First-principles data

Calculations on K₂GdF₅ (Pnma) with DFT-r2SCAN yield a bulk over shear modulus of 1.83, a longitudinal sound speed of 4.03 km/s, a transverse sound speed of 2.26 km/s, a mean sound speed of 2.52 km/s, a Debye temperature of 296 K and a minimum lattice thermal conductivity of 0.74 W/(m K). Calculations on BaSrRh2In4 (Amm2) with DFT-r2SCAN yield a plasma frequency of 3.90 eV, a rms Fermi velocity of 5.74 ×10⁵ m/s, a resistivity times mean free path of 19.6 ×10⁻¹⁶ Ω m², a lowest plasma frequency of 2.95 eV, a highest plasma frequency of 4.48 eV and a resistivity times mean free path along best axis of 14.7 ×10⁻¹⁶ Ω m². With DFT-r2SCAN, we obtain for La₁₁Ni₄Ge₆ (C2/m) a states at the Fermi level per eV per atom of its element (La 5d) of 0.64, a states at the Fermi level per eV per atom of its element (La 4f) of 0.052, a states at the Fermi level per eV per atom of its element (Ni 3d) of 0.27, a states at the Fermi level per eV per atom of its element (Ge 4s) of 0.007 and a states at the Fermi level per eV per atom of its element (Ge 4p) of 0.18. Calculations on ZrTi₃Nb (C2/m) with DFT-r2SCAN yield a mean Bader basin volume (Zr) of 21.1 Å³, a mean Bader basin volume (Ti) of 15.7 Å³ and a mean Bader basin volume (Nb) of 25.4 Å³. With r²SCAN+U, we obtain for Cu3Mn3Te2O16 (Cm) a states at the Fermi level of 0.13 per eV per atom. With DFT-r2SCAN, we obtain for RhPdAl₂ (P4/mmm) a colour CIELAB (L*) of 74, a colour CIELAB (a*) of 1, a colour CIELAB (b*) of 18 and a colour CIELAB (C*) of 18. With r²SCAN+rVV10 shifted to the HSE06 gap, we obtain for K₂ReBr₅Cl (I4mm) a refractive index at long wavelengths of 1.97, an electronic permittivity of 3.87, a refractive index at 589 nm of 2.06, a birefringence at long wavelengths of 0.045, a birefringence at 589 nm of 0.064 and a Abbe number of 11. Calculations on BaCr(PO4)2 (P-3) with r²SCAN+U yield a mean spins with what they induce (Cr) of 2 μB. Calculations on BaAgInF₆ (P312) with DFT-r2SCAN yield an electrons per atom (filled shells, In 5p) of 0.5, a band centre from the valence band top (filled shells, In 5p) of -4.60 eV, an electrons per atom (filled shells, F 2p) of 5.7 and a band centre from the valence band top (filled shells, F 2p) of -3.57 eV. Calculations on MnTiTeO₆ (P3̄1c) with r²SCAN+U yield a bulk modulus of 130 GPa. Calculations on Sr₂CuNSe (P4/mmm) with DFT-r2SCAN yield an electron effective mass of 0.38 m_e. With DFT-r2SCAN, we obtain for Ca₂Rh₂ZnSn₃ (Cm) a calculated band gap with spin-orbit coupling of 0.00 eV. With DFT-r2SCAN, we obtain for Li₃ZrV₂Se₆ (C2/m) a nearest neighbours (V–Se) of 2.57 Å, a nearest neighbours (Li–Se) of 2.67 Å and a nearest neighbours (Zr–Se) of 2.67 Å. With r²SCAN+rVV10, we obtain for Ca2GaBr (P21/m) a plasma frequency of 0.46 eV, a rms Fermi velocity of 1.41 ×10⁵ m/s, a resistivity times mean free path of 374 ×10⁻¹⁶ Ω m², a lowest plasma frequency of 0.37 eV, a highest plasma frequency of 0.56 eV and a resistivity times mean free path along best axis of 287 ×10⁻¹⁶ Ω m². With r²SCAN+rVV10, we obtain for CsTlGeBr₂Cl₂ (I4mm) a calculated band gap of 1.71 eV. Calculations on TiMnFe (Imma) with DFT-r2SCAN yield a resistivity times mean free path along worst axis of 13.5 ×10⁻¹⁶ Ω m² and a spin polarisation of current of 49 %. With DFT-HSE06, we obtain for Sr₂RhIrN₂ (Pmmm) a calculated band gap of 0.00 eV. With r²SCAN+rVV10, we obtain for PrAgSb2 (P4/nmm) an electrons per atom (filled shells, Sb 5p) of 3.6 and a band centre from the Fermi level (filled shells, Sb 5p) of -2.63 eV. Calculations on MgHf₄In₅ (P4/mmm) with DFT-r2SCAN yield an absorption of a small sphere in water (400 to 700 nm) of 12 μm²/μm³ and an absorption of a small sphere in water (700 to 1350 nm) of 5.8 μm²/μm³. Calculations on Cu12Zn3Ga (P4/mmm) with DFT-r2SCAN yield a reflectance (450 nm) of 50 %, a reflectance (550 nm) of 67 %, a reflectance (633 nm) of 86 % and a reflectance (650 nm) of 89 %. Calculations on 121Sb Mössbauer spectroscopy of Sc₆SbAs₃S₂ (C2/m) with DFT-r2SCAN yield an isomer shift against InSb (Sb) of 1.38 mm/s, a quadrupole coupling (Sb) of 0.63 mm/s, a field gradient Vzz (Sb) of -1.44 ×10²¹ V/m² and a field gradient's asymmetry (Sb) of 0.12. With DFT-r2SCAN, we obtain for Sc₂HfNi₄Ge₂Si₂ (Immm) a field gradient Vzz (Ge) of 8.53 ×10²¹ V/m², a field gradient's asymmetry (Ge) of 0.27, a quadrupole coupling size (Ge) of 40.4 MHz, a highest NQR line (Ge) of 6.70 MHz, a field gradient Vzz (Si) of -1.99 ×10²¹ V/m² and a field gradient's asymmetry (Si) of 0.48. Calculations on the 121Sb Mössbauer spectrum of BaSb2S4 (P21/c) with r²SCAN+rVV10 yield a mean isomer shift against InSb of -5.21 mm/s. With DFT-r2SCAN, we obtain for Ta5W5Mo2 (C2/m) a states at Fermi level with spin-orbit coupling of 0.51 per eV per atom.